crystal & symmetry & case & functional & remark & result \\
\hline
triclinic MgZr$_5$In$_6$ & P$\bar{1}$, no. 2 & - & DFT (PBEsol) & - & density of states within about 0.4 eV of the Fermi energy 0.602 states/eV per atom \\
trigonal Ru$_3$PtNi$_3$Ge$_4$ & P3m1, no. 156 & neutral antisite Pt on the Ni sublattice ($\mathrm{Pt_{Ni}}$) (site 2 of 3), 33 atoms per supercell & SOGGA & - & density of states within about 0.4 eV of the Fermi energy 0.717 states/eV per atom \\
Ca6AlFeO2 & Fm-3m & - & DFT (PBEsol) & - & density of states within about 0.4 eV of the Fermi energy 0.884 states/eV per atom; spin polarization near E$_F$ -55.79 %; largest atomic spin magnetic moment 2.609 Bohr magnetons; ΔH$_{mix}$ relative to Ca$_3$AlO (Pm$\bar{3}$m) and Ca$_3$FeO (Pm$\bar{3}$m) 10.83 meV per atom \\
Mg4La2PdAu & Amm2 & - & TM & - & density of states within about 0.4 eV of the Fermi energy 0.613 states/eV per atom \\
trigonal Cu$_2$Al$_3$ & P$\bar{3}$m1, no. 164 & substitutional Ge impurity at the Cu site ($\mathrm{Ge_{Cu}}$), on 1 of 12 sublattice sites & hybrid DFT (HSE06) & - & density of states within about 0.4 eV of the Fermi energy 0.225 states/eV per atom \\
MgPd4Sb & C2/m & neutral Pd-on-Mg antisite, 36-atom cell & hybrid DFT (HSE06) & - & density of states within about 0.4 eV of the Fermi energy 0.313 states/eV per atom \\
MgPt6Pd & Fm-3m & neutral Pt vacancy, 32-atom cell & hybrid DFT (HSE06) & - & density of states within about 0.4 eV of the Fermi energy 0.750 states/eV per atom \\
hexagonal Ti$_5$Ge$_3$ & P6$_3$/mcm, no. 193 & substitutional Fe impurity at the Ge site ($\mathrm{Fe_{Ge}}$), on 1 of 12 sublattice sites & DFT (r2SCAN) & - & density of states within about 0.4 eV of the Fermi energy 0.748 states/eV per atom \\
tetragonal Sr$_3$Pt$_4$Al$_4$ & I$\bar{4}$2m, no. 121 & - & hybrid DFT (HSE06) & - & density of states within about 0.4 eV of the Fermi energy 0.352 states/eV per atom \\
PtNi14Cu & Amm2 & - & DFT (r2SCAN) & - & density of states within about 0.4 eV of the Fermi energy 1.091 states/eV per atom; spin polarization near E$_F$ -70.51 %; largest atomic spin magnetic moment 0.832 Bohr magnetons \\
tetragonal YFeC & P4$_2$/mmc, no. 131 & - & HISS & - & density of states within about 0.4 eV of the Fermi energy 0.217 states/eV per atom; spin polarization near E$_F$ 20.94 %; largest atomic spin magnetic moment 2.743 Bohr magnetons \\
tetragonal Ti$_3$Ir$_4$In & P4/mmm, no. 123 & substitutional Pb impurity at the In site ($\mathrm{Pb_{In}}$), on 1 of 4 sublattice sites & HSE12s & - & density of states within about 0.4 eV of the Fermi energy 0.384 states/eV per atom \\
tetragonal Ni$_3$Cu & I4/mmm, no. 139 & neutral B interstitial ($\mathrm{B_{i}}$), 32 atoms per supercell & DFT (PBEsol) & - & density of states within about 0.4 eV of the Fermi energy 1.324 states/eV per atom; spin polarization near E$_F$ -43.41 %; total magnetization of the cell 9.863 Bohr magnetons; largest atomic spin magnetic moment 0.515 Bohr magnetons \\
W2C & P-31m & In substituting for W, 1 in 18 & rev-vdW-DF2 & - & density of states within about 0.4 eV of the Fermi energy 0.507 states/eV per atom \\
trigonal Co$_3$Pd$_5$Ni$_2$ & P3m1, no. 156 & substitutional Rh impurity at the Co site ($\mathrm{Rh_{Co}}$) (site 2 of 3), dopant: Rh, 16.7% & WC & - & density of states within about 0.4 eV of the Fermi energy 1.274 states/eV per atom; spin polarization near E$_F$ -52.91 %; total magnetization of the cell 16.2 Bohr magnetons; largest atomic spin magnetic moment 1.977 Bohr magnetons \\
Sn2GeSi & Ama2 & neutral Ge interstitial, 32-atom cell & DFT (r2SCAN) & - & density of states within about 0.4 eV of the Fermi energy 0.150 states/eV per atom \\
orthorhombic ordered Ta$_{0.8125}$Nb$_{0.1875}$ & Amm2, no. 38 & neutral vacant Ta site ($\mathrm{Va_{Ta}}$) (site 5 of 7), 32 atoms per supercell & N12 & doubtful & density of states within about 0.4 eV of the Fermi energy 1.242 states/eV per atom \\
tetragonal ZrNi$_5$Al$_4$ & P4/mmm, no. 123 & - & DFT (r2SCAN) & - & density of states within about 0.4 eV of the Fermi energy 0.556 states/eV per atom \\
hexagonal Sc$_3$RuAl$_3$Sn$_2$ & P$\bar{6}$2m, no. 189 & substitutional W impurity at the Sc site ($\mathrm{W_{Sc}}$), on 1 of 9 sublattice sites & DFT (PBEsol) & - & density of states within about 0.4 eV of the Fermi energy 0.366 states/eV per atom \\
orthorhombic Nb$_5$Si$_2$P & Fmmm, no. 69 & - & DFT (r2SCAN) & - & density of states within about 0.4 eV of the Fermi energy 0.487 states/eV per atom \\
tetragonal ScZrTi$_2$P$_2$ & I4mm, no. 107 & - & r2SCAN+SOC & - & density of states within about 0.4 eV of the Fermi energy 0.698 states/eV per atom \\
Sr3NbTi2O9 & P-3m1 & Cl substituting for O (next to 2 Ti), 1 in 27 & HISS & - & density of states within about 0.4 eV of the Fermi energy 0.186 states/eV per atom \\
ZrCuGe2 & P4/nmm & - & hybrid DFT (HSE06) & - & density of states within about 0.4 eV of the Fermi energy 0.317 states/eV per atom \\
Au8Ga3Sn2 & C2/m & Si substituting for Ga (8-fold site), 1 in 6 & DFT (PBEsol) & - & density of states within about 0.4 eV of the Fermi energy 0.311 states/eV per atom \\